Calculated properties

elementary step NbF₂* + * → NbF* + F* on NbSi₂(10-12) with Si termination
functional: rev-vdW-DF2
remark: the saddle has no imaginary mode on a rigid slab
TS Nb···F distance (bond cleavage): 3.17 Å
total net Bader charge of the adsorbed species in the TS geometry: -0.07 e
ΔE_ZPE‡ for the forward reaction: -0.01 eV